DFT (r2SCAN) predicts that the neutral F_i defect in Cr3GaHfSe8 in R3m (26-atom supercell, referenced to the pure elements) has a defect formation energy of -1.14 eV.

RPA@r2SCAN gives Hf5ZrS3 in R3 an energy of mixing from Zr2S and Hf2S in the P-3m1 structure of -0.787 meV/atom.